DFT results

crystal & symmetry & case & theory & remark & common logarithm of the equilibrium Cl-to-host atom ratio in solid solution at 100 °C & common logarithm of the equilibrium Cl-to-host atom ratio in solid solution at 400 °C & common logarithm of the equilibrium Cl-to-host atom ratio in solid solution at 800 °C \\
\hline
Hf (hafnium) & P6$_3$/mmc & Cl–vacancy complex, vacancies in equilibrium, under 1 bar each of HCl and H2, if no compound forms & RPBE on rescaled r²SCAN geometries & not checked against measurements & -30.7 & -18.9 & -13.3 \\